Simulation summary

Q: What does r²SCAN+rVV10 give for Re on W's site in free-standing monolayer WSe2 (2H) under 2% biaxial compression?
A: The equilibrium charge state at midgap is 1 e.

Q: What does rev-vdW-DF2 give for Cr-for-Hf substitution in a freestanding 1T-phase HfS2 monolayer?
A: The equilibrium charge state at midgap is -1 e.

Task: estimate the r²SCAN+rVV10 result for substitutional Re on the Mo site with an adjacent H adatom in freestanding single-layer 2H-MoS2.
Answer: equilibrium charge state at midgap 0.00 e

Q: What does HSE06 give for Pd_Mo in free-standing monolayer 2H-MoSe2?
A: The equilibrium charge state at midgap is 0.00 e, the stable charge state, max. is 1 e and the minimum stable defect charge q_min is -1 e.